{"compound": "B20 FeSi", "method": "PET-OMAD-S (machine-learned potential)", "aggregate compressional wave velocity VP [km/s]": 7.666, "polycrystalline shear wave velocity [km/s]": 4.427, "θD from elastic constants [K]": 664.8, "experimental value": "Debye temperature = 680 K (B20, from elastic constants)"}